RbLiH2Br2Cl2 in C2 (C2 order with 44% unlike pairs) was studied in vdW-DF-C09 (remark: doubtful: it includes the strain energy of another functional's geometry), where its energy relative to the C2 ordering with 67% unlike pairs equals 11.23 meV atom⁻¹. Within rVV10, Ga₄Al₄Se₇S in P3m1 is found to have a calculated bandgap energy of 0.6 eV. WCrCo₆ in Pmm2 was studied in DFT-PBEsol (remark: doubtful), where its calculated bandgap energy equals 0.0 eV. C₁₀H₈N₆ in P2₁/c ([100]–[010] shear strain: +2.25%) was studied in r2SCAN+D3(BJ), where its electron band mass equals 4.59 mₑ.